Computed values

| Compound | System | Method | Remark | Lowest-energy charge state with the Fermi level at the Al0.25Ga0.75N valence band edge [e] |
|---|---|---|---|---|
| V_N–H complex near the SiO2/polar Al0.25Ga0.75N interface | in Al0.25Ga0.75N, 1.3 Å from the metal-polar Al0.25Ga0.75N(0001)/SiO2 interface (no. 1) | r²SCAN | one site in one model; shallow levels aren't counted; the passivant doesn't stay bonded at the defect; includes a wider rearrangement of the stack; the defect moves or rebonds away from this site; its depth differs with its charge | 4 |